First-principles data

With r²SCAN, we obtain for SrAu3Sn2 (C2/m, #12) a L* of 82, an a* of 1, a CIELAB b* (+ yellow, − blue) of 0.00 and a colour coordinate C* (CIELAB) of 1.
Calculations on CuZn2 (Pnma, #62) with r²SCAN yield a L* of 75, an a* of 23, a CIELAB b* (+ yellow, − blue) of -10 and a colour coordinate C* (CIELAB) of 25.
With r²SCAN, we obtain for TiPt2Al2 (Pmmn) a L* of 76, an a* of -3, a CIELAB b* (+ yellow, − blue) of 5 and a colour coordinate C* (CIELAB) of 6.
Calculations on Sr2NiRhZn6 (Fm-3m, #225) with r²SCAN yield a L* of 67, an a* of 5, a CIELAB b* (+ yellow, − blue) of -11 and a colour coordinate C* (CIELAB) of 12.
With r²SCAN, we obtain for Sc4PtAg2In (R-3m, #166) a L* of 72, an a* of -1, a CIELAB b* (+ yellow, − blue) of 5 and a colour coordinate C* (CIELAB) of 5.
With r²SCAN, we obtain for ScTa4C4 (I4/m, #87) a L* of 77, an a* of 0.00, a CIELAB b* (+ yellow, − blue) of -1 and a colour coordinate C* (CIELAB) of 2.
With r²SCAN, we obtain for LaMgCuGe2 (I-4m2, #119) a L* of 77, an a* of -3, a CIELAB b* (+ yellow, − blue) of 1 and a colour coordinate C* (CIELAB) of 3.
With r²SCAN, we obtain for LaRh5Sb2 (Immm, #71) a L* of 82, an a* of 0.00, a CIELAB b* (+ yellow, − blue) of 7 and a colour coordinate C* (CIELAB) of 7.